Calculated properties

PBE0-D3(BJ)//ωB97X-D3(BJ) predicts that the gas-phase dissociative ionization e⁻ + GaMe2(NiPr2) → GaMe2 + NiPr2⁺ (rearranged) + 2 e⁻ (remark: not checked against measurements) has a thermodynamic energy threshold E_thr at 0 K of 8.35 eV.
PBE0-D3(BJ)//ωB97X-D3(BJ) predicts that e + FeO(OH)₂ → OH + FeO(OH)+ + 2e (dissociative ionization, gas phase) (remark: not checked against measurements) has a thermodynamic energy threshold E_thr at 0 K of 12.49 eV.
r2SCAN-D4//ωB97X-D3(BJ) gives the gas-phase dissociative ionization e⁻ + InMe(acac) → InMe⁺ + acac + 2 e⁻ (acac: acetylacetonato) (remark: not checked against measurements) a thermodynamic energy threshold E_thr at 0 K of 9.81 eV.
ωB97M-V//ωB97X-D3(BJ) predicts that the gas-phase ion-pair formation e⁻ + TeMeCl → TeMe⁺ + Cl⁻ + e⁻ (remark: not checked against measurements) has a thermodynamic energy threshold E_thr at 0 K of 7.39 eV.
ωB97M-V//ωB97X-D3(BJ) gives the gas-phase dissociative ionization e⁻ + Hdmap → dmap⁺ (rearranged) + H + 2 e⁻ (parent molecule: 1-dimethylamino-2-propanol, dmap: 1-dimethylamino-2-propoxyl radical) a thermodynamic energy threshold E_thr at 0 K of 9.20 eV.
ωB97M-V//ωB97X-D3(BJ) predicts that the gas-phase dissociative electron attachment e⁻ + MoO(Me-amd) → MoO + Me-amd⁻ (Me-amd: N,N'-dimethylacetamidinato) (remark: not checked against measurements) has a thermodynamic energy threshold E_thr at 0 K of 2.91 eV.
ωB97M-V//ωB97X-D3(BJ) gives the gas-phase dissociative electron attachment e⁻ + Si(allyl)Cl3 → SiCl3⁻ + allyl (remark: not checked against measurements) a thermodynamic energy threshold E_thr at 0 K of 0.34 eV.
B2GP-PLYP-D3(BJ)//ωB97X-D3(BJ) predicts that Cl⁻ production by DEA to gas-phase AlH₂Cl with AlH₂ as the neutral fragment (remark: not checked against measurements) has a thermodynamic energy threshold E_thr at 0 K of 1.58 eV.
r2SCAN-D4//ωB97X-D3(BJ) gives the gas-phase dissociative ionization e⁻ + Si(CH2Ph)(OMe)3 → Si(CH2Ph)(OMe)2 + OCH3⁺ (rearranged) + 2 e⁻ (remark: not checked against measurements) a thermodynamic energy threshold E_thr at 0 K of 12.32 eV.
PBE0-D3(BJ)//ωB97X-D3(BJ) predicts that the gas-phase dissociative ionization e⁻ + InMe2(CH2Ph) → InMe(CH2Ph) + CH3⁺ + 2 e⁻ (remark: not checked against measurements) has a thermodynamic energy threshold E_thr at 0 K of 12.52 eV.
ωB97M-V//ωB97X-D3(BJ) gives the gas-phase dissociative ionization e⁻ + InMe2(OSiMe3) → InMe2⁺ + OSiMe3 + 2 e⁻ (remark: not checked against measurements) a thermodynamic energy threshold E_thr at 0 K of 10.03 eV.
B2GP-PLYP-D3(BJ)//ωB97X-D3(BJ) gives the gas-phase dissociative electron attachment e⁻ + ZnMeCl → ZnMe⁻ + Cl (remark: not checked against measurements) a thermodynamic energy threshold E_thr at 0 K of 3.85 eV.